{"formula": "cubic Ir (iridium)", "sg": "Fm-3m", "case": "substitutional Fe on the Ir site at the (111) intrinsic stacking fault", "xc": "r2SCAN meta-GGA", "remark": "this method missed its lab check", "Δγ per 1% of sites (dilute random solution estimate) [mJ/m²]": -19.6}
{"formula": "B4 zinc(II) oxide", "case": "defect pair of Al substituting for Zn and Na substituting for Zn, charge state 0", "xc": "r2SCAN meta-GGA", "QTAIM charge of a single Zn atom 3.6 Å away from the defect centre [e]": 1.27, "mean QTAIM charge q(Zn) of 2 atoms 4.2 Å from the centre of the defect [e]": 1.27, "mean QTAIM charge q(Zn) of 3 atoms 4.3 Å from the centre of the defect [e]": 1.27}
{"formula": "reaction OsO3F(g) + e⁻ → OsO2F⁺(g) + O⁻(g) + e⁻", "xc": "CCSD(T)//ωB97X-D3(BJ)", "remark": "not checked against measurements; some of this molecule's thresholds have a large triples correction", "thermochemical onset at 0 K [eV]": 12.49}
{"formula": "gas-phase dissociative electron attachment e⁻ + SbMe2(NHMe) → SbMe2⁻ + NHMe", "xc": "ωB97M-V//ωB97X-D3(BJ)", "remark": "not checked against measurements", "thermochemical onset at 0 K [eV]": 1.64}
{"formula": "Ba3Cd2As4", "sg": "C2/m", "case": "r2SCAN structure, axes b < c < a", "xc": "PBEsol + Boltzmann transport with a constant mean free path", "remark": "the same calculation in r2SCAN missed its lab check; without dispersion, so weakly bound layers or chains may lie too far apart; its Fermi surface is small, so slight doping could change this greatly; it has a gap, or nearly one, in some functional, so may be no metal; so anisotropic that a polycrystal's value can lie far from the mean", "nH(295 K) from the magnitude of the mean Hall coefficient [×10²² cm⁻³]": 0.0859, "μ_Hall/ℓ (T = 295 K, MFP ℓ in nm) [cm²/Vs]": 4.78}
{"formula": "tetragonal NbAl3 (niobium trialuminide)", "sg": "I4/mmm", "case": "diffusion of interstitial H, at the top of the highest barrier on the 3D diffusion pathway, 2 Al neighboring H", "xc": "r2SCAN meta-GGA", "remark": "rough, from a coarse k-mesh", "relaxation volume [Å³]": 3.3}
{"formula": "cubic TiN (titanium mononitride)", "sg": "Fm-3m", "case": "(110)[1-10] shear with a fixed superimposed hydrostatic pressure of 8 GPa, other stresses relaxed to their hydrostatic values, stress and strain in excess of the hydrostatic preload", "xc": "r2SCAN meta-GGA", "strain perpendicular to the slip plane at a shear strain of 1.4% [%]": 0.0, "strain perpendicular to the slip plane at a shear strain of 3.5% [%]": 0.2, "strain perpendicular to the slip plane at a shear strain of 7% [%]": 0.7, "strain perpendicular to the slip plane at a shear strain of 10.5% [%]": 1.5}
{"formula": "gas-phase reaction Si(NHEt)(NMe2)3 → Si(NMe2)3 + NHEt", "xc": "a collision-limit estimate on ωB97M(2)//PBE0-D3(BJ)", "remark": "not checked against measurements", "upper-bound log10 k(p→∞) at 200 °C, with k in s⁻¹": -28.1, "upper-bound log10 k(p→∞) at 300 °C, with k in s⁻¹": -19.5, "upper-bound log10 k(p→∞) at 400 °C, with k in s⁻¹": -13.6}
{"formula": "gas-phase reaction Ru(MeCp)(dmpd) + H2 → Ru(MeCp)H + Hdmpd", "case": "dmpd: 2,4-dimethylpentadienyl", "xc": "ωB97M-V//PBE0-D3(BJ)", "remark": "not checked against measurements; the saddle lies below the separated products; oxidative addition wasn't searched", "ΔH‡ (298 K), one step, relative to separated reactants [kJ/mol]": 190.2, "one-step Gibbs free energy barrier at 298 K and 1 bar relative to the separated reactants [kJ/mol]": 225, "one-step Gibbs free energy barrier at 500 K and 1 bar relative to the separated reactants [kJ/mol]": 250, "one-step Gibbs free energy barrier at 700 K and 1 bar relative to the separated reactants [kJ/mol]": 276}
{"formula": "gas-phase dissociative electron attachment e⁻ + SiCl2(OSiMe3) → SiCl2⁻ + OSiMe3", "xc": "B2GP-PLYP-D3(BJ)//ωB97X-D3(BJ)", "remark": "not checked against measurements", "thermochemical onset at 0 K [eV]": 2.85}
{"formula": "the gas-phase abstraction TiCl4 + H → TiCl3 + HCl", "xc": "PBE0-D3(BJ)//ωB97X-D3(BJ)", "remark": "the same calculation in ωB97M-V missed its lab check on transition metals' reaction enthalpies", "enthalpy of reaction at 298 K [kJ/mol]": -58.0}
{"formula": "Si–O bond-breaking reaction of water with Si(OSiH3)2(OH)-OSiH3 (a cluster mimicking SiO2) promoted by aqueous ethane-1,2-diamine", "case": "associative pathway, 3 additional explicit waters, etchant concentration 1 mol/L", "xc": "PBE0-D3(BJ)/SMD//B3LYP-D4", "remark": "this method missed its lab check; the change with temperature is unreliable", "log10 of the reaction rate per bond in 1/s from the Eyring equation at 80 °C with 1 M etchant": 3.9}
{"formula": "amorphous oxide with a metal composition of In:Ga:Zn = 1:2:1", "case": "O atom (bonded to 1 In and 3 Ga; 3.30 Å from the defect) at an O vacancy (charge 0; the missing O was bonded to 1 In and 2 Ga; nearest metals In at 1.6 Å, Ga at 1.7 Å, Ga at 2.1 Å, Ga at 3.5 Å and Ga at 3.7 Å)", "xc": "r2SCAN meta-GGA", "remark": "such values missed their lab check; a learned potential made the glass", "¹⁷O quadrupole coupling constant (C_Q) [MHz]": -2.53, "electric field gradient asymmetry parameter": 0.68}
{"formula": "amorphous-phase Ga2O3", "case": "O atom (bonded to 3 Ga; 2.89 Å from the defect) at an O vacancy (charge +2; the missing O was bonded to 3 Ga; nearest metals Ga at 2.0 Å, Ga at 2.1 Å, Ga at 2.7 Å, Ga at 3.0 Å and Ga at 3.0 Å)", "xc": "r2SCAN meta-GGA", "remark": "not checked against measurements; a learned potential made the glass; without the cell's charged background, about 0.2 eV higher per unit of positive charge; with the core hole its sign may differ", "O 1s XPS binding energy shift (initial-state approximation) referenced to the mean of all O sites in the defect-free film [eV]": 0.09, "initial-state O 1s core-level shift (CLS) from the same atom's binding energy in the pristine structure [eV]": 0.41}
{"formula": "wurtzite gallium(III) nitride", "case": "defect pair of a Ga-site vacancy and the F interstitial, charge +1, spin 3/2, about C3v symmetry, nucleus: F with 1 N at 1.46 Å, part of the defect, 2.58 Å from the atom with the most spin", "xc": "HSE06 hybrid DFT", "remark": "a state with opposed spins is lower; the ground state is unsure; in a test radical the isotropic part was over 25% off the all-electron value", "isotropic part of the fluorine-19 hyperfine coupling [MHz]": 165, "¹⁹F axial hyperfine parameter (A∥ − a_iso)/2 [MHz]": -11.0}
{"formula": "4H-silicon carbide", "sg": "P6_3mc", "case": "Al substituting for C, 4H polytype, charge +4, Cs symmetry, atom: the defect's Al, with 3 C and 5 Si as neighbours", "xc": "HSE06 at r2SCAN's lattice", "highest single-atom vibrational wavenumber in a 96-site cell with one k-point and all other atoms frozen [cm⁻¹]": 462}
{"formula": "SiO2 (amorphous, surface OH: 4.1 nm⁻²)", "case": "gain peak (mostly the antisymmetric C-H stretch of CH3 bonded to Si) in the infrared difference spectrum (after less before, reacting groups only, field normal to the surface, 20 cm-1 line width) of the step O-H* + SiMe3(OEt) → O-SiMe3* + EtOH, in-plane cell area of 1.5 nm²", "xc": "r2SCAN+rVV10", "remark": "such values missed their lab check in r2SCAN+rVV10; one small patch, and a learned potential made the glass; the product may have lower forms", "harm. freq. [cm⁻¹]": 3103}
{"formula": "gas-phase reaction SiCl(CH3)3 → C2H6 + SiClCH3", "xc": "RPBE//PBE0-D3(BJ)", "remark": "not checked against measurements", "reaction enthalpy at 298 K [kJ/mol]": 209.2}
{"formula": "wurtzite Al0.75Sc0.25N with Ti on 18.8% of the cation sites and compensating vacancies on 6.25% of the cation sites", "case": "stress-free, one quasi-random Al24Sc12Ti9N48 cell", "xc": "HSE06 hybrid DFT", "open-circuit LA velocity along c, vL^D [km/s]": 7.53}
{"formula": "amorphous In-Zn oxide (In:Zn = 5:1)", "case": "hydroxyl's H at interstitial H (charge -1; with two electrons trapped on metals)", "xc": "LAK on r2SCAN geometries", "remark": "such values missed their lab check, which had only other elements; a learned potential made the glass; most sites may ionize in a larger cell; most sites include a lasting rearrangement of the glass; most sites are probably less stable than at charge +1", "absolute ²H quadrupole coupling constant C_Q, averaged over 8 sites [MHz]": 0.193, "minimum magnitude of the ²H quadrupolar coupling constant C_Q over 8 sites [MHz]": 0.106, "highest absolute value of C_Q(²H) across 8 sites [MHz]": 0.280, "1σ dispersion in the magnitude of C_Q (e²qQ/h) for ²H over 8 sites [MHz]": 0.059}
{"formula": "amorphous Ga-Zn oxide (Ga:Zn = 2:1)", "case": "O atom (bonded to 2 Ga and 1 Zn; 3.73 Å from the defect) at interstitial H (charge -1; as a hydroxyl; nearest metals Ga at 2.5 Å, Ga at 2.5 Å, Zn at 2.6 Å, Zn at 2.7 Å and Ga at 3.1 Å)", "xc": "HSE06 on r2SCAN geometries", "remark": "such values missed their lab check; a learned potential made the glass; metals trap two of the electrons, and in HSE06 such forms are almost never as stable as charge +1; includes a lasting rearrangement of the glass", "¹⁷O quadrupole coupling constant (C_Q) [MHz]": 4.55}
{"formula": "monoclinic HfO2", "sg": "P21/c", "case": "interstitial W, charge -3, spin 1/2, about C1 symmetry, nucleus: Hf with 7 O at 2.06 to 2.35 Å and 1 W at 2.73 Å, 2.73 Å from the atom with the most spin", "xc": "PBEsol on HSE06 geometries", "remark": "this charge is never the stable one", "Voronoi atomic spin population ρ [electrons]": 0.030}
{"formula": "the gas-phase dissociation GaH3(CO)⁺ → GaH2(CO)⁺ + H", "xc": "ωB97M-V//ωB97X-D3(BJ)", "remark": "not checked against measurements", "dissociation energy at 0 K [eV]": 0.11}
{"formula": "amorphous In-Ga-Zn oxide (In:Ga:Zn = 10:1:1)", "case": "In atom (bonded to 6 O; 3.81 Å from the defect) at interstitial H (charge +1; as a hydroxyl; nearest metals In at 2.6 Å, In at 2.6 Å, Ga at 2.7 Å, In at 3.1 Å and Zn at 3.2 Å)", "xc": "HSE06 on r2SCAN geometries", "remark": "such values missed their lab check, which had only other elements; a learned potential made the glass", "¹¹⁵In quadrupole coupling C_Q (eQV_zz/h) [MHz]": 219}
{"formula": "monoclinic ZrO2", "sg": "P21/c", "case": "Co on Zr's site, net spin 5 μB at charge +2 and 4 μB at charge +1", "xc": "r2SCAN meta-GGA", "remark": "the same atoms are lower as another defect; the spin is unsure; one charge would lose its carrier to a band; from an extrapolated curve; such values missed their lab check", "structural relaxation energy of the q = +2 state from the atomic positions of the q = +1 state [eV]": 0.68, "Huang–Rhys factor for lattice relaxation after the charge-state change +1 → +2, evaluated in charge state +2": 17}
{"formula": "amorphous-phase InGaZnO4", "case": "In atom (neighbours O at 2.12, 2.13, 2.16, 2.21, 2.33 and 2.52 Å; nearest metal Zn at 3.05 Å), pristine structure from quench run 6", "xc": "LAK ΔSCF on r2SCAN geometries", "remark": "not checked against measurements; a learned potential made the glass", "In 3d BE shift vs. mean In BE of the defect-free film [eV]": 0.35}
{"formula": "bare W(110) surface", "case": "inhibitor layer of dichlorodimethylsilane (bound by SiMe2Cl2 → SiC2H6* + 2 Cl*), 1.48 nm² surface unit cell, packing density 0.7 molecules/nm²", "xc": "r2SCAN+rVV10", "remark": "its electronic state is in doubt", "fraction of surface area covered by the molecules' vdW spheres": 0.30, "largest opening diameter [Å]": 6.2, "average height of each molecule's highest atom above the surface [Å]": 4.1}
{"formula": "gas-phase negative ion formation via e⁻ + CoOF2 → CoF2⁻ + O", "xc": "B2GP-PLYP-D3(BJ)//ωB97X-D3(BJ)", "remark": "not checked against measurements; spin-contaminated", "thermochemical onset at 0 K [eV]": 0.74}
{"formula": "clean NiAl(110) slab", "case": "surface Al atom (bonded to 6 Ni and 2 Al, and to Cl of the adsorbate; 0.2 Å above the adsorbate-free surface's top heavy atom; one of 4 alike) beside intact adsorbed WCl5, at a coverage of 1.08/nm²", "xc": "PBEsol ΔSCF on r2SCAN+rVV10 geometries", "remark": "its lab check passed, but had no case like this", "Al 2p3/2 core-level shift with respect to the substrate line [eV]": 0.25}
{"formula": "rutile stannic oxide", "case": "Si substituting for Sn, charge state 0", "xc": "r2SCAN meta-GGA", "remark": "such values missed their lab check", "initial-state O 1s BE shift vs. the perfect crystal (avg. of 4 atoms, 1.8 Å from defect center) [eV]": -0.06, "initial-state O 1s BE shift vs. the perfect crystal (avg. of 2 atoms, 1.9 Å from defect center) [eV]": -0.13, "initial-state O 1s BE shift vs. the perfect crystal (avg. of 2 atoms, 3.6 Å from defect center) [eV]": -0.07, "initial-state O 1s core-level binding energy shift relative to the pristine crystal for an atom 3.7 Å from the defect center [eV]": -0.03, "initial-state O 1s BE shift vs. the perfect crystal (avg. of 4 atoms, 3.8 Å from defect center) [eV]": 0.13}
{"formula": "amorphous Ga-Zn-O with Ga:Zn = 1:5", "case": "Zn atom (bonded to 4 O at 1.88 to 2.23 Å), pristine structure from quench run 2", "xc": "r2SCAN with semicore states", "remark": "such values missed their lab check; a learned potential made the glass", "⁶⁷Zn C_Q [MHz]": -31.5}
{"formula": "NH2-covered Ni/Si-terminated NiSi(010) (b < a < c setting)", "case": "in-plane cell area 1.16 nm²", "xc": "r2SCAN+rVV10//rev-vdW-DF2", "remark": "not checked against measurements; at best metastable in rev-vdW-DF2; lies above a mixture of thinner and denser layers in rev-vdW-DF2", "E_f per adsorbate at 8.7 nm⁻² (average, referenced to NH3(g) and H2(g)) [eV]": -0.73}